Computed values

Q: What does r2SCAN give for a MgCuAl₂(010) slab in Cmcm (9.2 Å thick) (remark: doubtful: it includes the strain energy of another functional's geometry)?
A: The surface energy per unit area is 1.12 J/m².

Task: estimate the SevenNet-0 (machine-learned potential) result for ordered Hf₀.₅Zr₀.₅TaNbVC₄ in R3m.
Answer: shear modulus (VRH average) 108.6 GPa, E_Hill 288.6 GPa, second-order elastic constant C11 417.2 GPa, second-order elastic constant C12 202.0 GPa, second-order elastic constant C13 222.6 GPa and second-order elastic constant C33 396.4 GPa